1. Ba4CeZr3O12 (Im-3m): r2SCAN shifted to the HSE06 gap refractive index extrapolated to infinite wavelength 2.01, ε_inf 4.02, optical constant n at 589 nm 2.04, Abbe number V_d 37, direct optical absorption onset E_onset at 1 μm⁻¹ 4.70 eV, calculated absorption onset relative to the band gap 0.35 eV